Ba₃Fe₂O₆ [P-1] by r2SCAN+U -> atomic volume 19.0 Å3/atom
Re2RuB2 [I4/mmm], no spin by r²SCAN -> atomic volume 11.5 Å3/atom